{"compound": "gaseous CHF2", "system": "name: difluoromethyl radical", "method": "ωB97X-D3(BJ)", "C-H internuclear distance [Å]": 1.091, "C(center)–F(ligand) distance [Å]": 1.328, "F–C–F valence angle [degrees]": 111, "∠F–C–H [degrees]": 114}
{"compound": "reactant complex of the gas-phase abstraction Mo(PhEt)2 + H → Mo(cyclo[C(CHCH3)CHCHCHCHCH])(PhEt) + H2", "system": "doublet; PhEt: ethylbenzene", "method": "ωB97X-D3(BJ)", "r_C–H (bond cleaved in the reaction) [Å]": 1.10, "MBO(C–H) for the bond broken during the reaction": 0.94, "internuclear distance R(H–H) of the bond created by the reaction [Å]": 4.92, "Mayer bond index for the H-H bond formed by the reaction": 0.00}
{"compound": "reactant complex of the gas-phase abstraction Ru(PhEt)(chd) + OH → Ru(cyclo[C(CH2CH2)CHCHCHCHCH])(chd) + H2O", "system": "doublet; PhEt: ethylbenzene, chd: 1,3-cyclohexadiene", "method": "ωB97X-D3(BJ)", "r_C–H (bond cleaved in the reaction) [Å]": 1.10, "MBO(C–H) for the bond broken during the reaction": 0.97, "separation of the oxygen and hydrogen atoms between which the reaction forms a bond [Å]": 3.10, "Mayer bond order of the O–H bond formed in the reaction": 0.00}
{"compound": "gaseous CH3C(CH3)NC(CH3)O", "method": "PBE0-D3(BJ)", "bond length d(C–H) [Å]": 1.09, "shortest C-C distance [Å]": 1.490, "max. C-C bond length [Å]": 1.50, "smallest C-N internuclear separation [Å]": 1.270, "longest carbon-nitrogen bond length [Å]": 1.39, "bond length d(C–O) [Å]": 1.21}
{"compound": "transition state of the gas-phase abstraction Ir(EtCp)(cod) + H → Ir(cyclo[CH2CH2CHCHCH2CHCHCH])(EtCp) + H2", "system": "doublet path; cod: 1,5-cyclooctadiene", "method": "ωB97X-D3(BJ)", "d(C–H) of the breaking bond [Å]": 1.30, "MBO of the breaking C–H bond": 0.53, "d(H–H) of the forming bond [Å]": 1.00, "Mayer bond order (MBO) of the H–H bond being formed": 0.43}
{"compound": "transition state of the gas-phase abstraction Cu(iPr-amd) + OH → Cu(CH3CH(CH2)NC(CH3)NCH(CH3)CH3) + H2O", "system": "doublet path; iPr-amd: N,N'-diisopropylacetamidinate", "method": "ωB97X-D3(BJ)", "d(C–H) of the breaking bond [Å]": 1.48, "MBO of the breaking C–H bond": 0.50, "O-H distance (forming bond) [Å]": 1.20, "Mayer bond order of the incipient O···H bond": 0.51}
{"compound": "gas-phase abstraction Ir(MeCp)(cod) + CH3 → Ir(cyclo[CH2CH2CHCHCH2CHCHCH])(MeCp) + CH4", "system": "cod: 1,5-cyclooctadiene", "method": "ωB97X-D3(BJ)", "length of the reacting C–H bond in the first reactant [Å]": 1.11, "Mayer's bond order for the reacting carbon-hydrogen bond in the first-listed reactant": 0.93, "q(Ir) (Hirshfeld, reactant 1) [e]": 0.19, "first-reactant Hirshfeld net charge on the reacting C [e]": -0.08}
{"compound": "gaseous CH2F2", "method": "PBE0-D3(BJ)", "d_C-H (central atom-ligand bond) [Å]": 1.092, "d_C-F (central atom-ligand bond) [Å]": 1.352, "IAO charge on the central C [e]": 0.29, "QTAIM atomic charge q(C) at the central atom [e]": 1.23}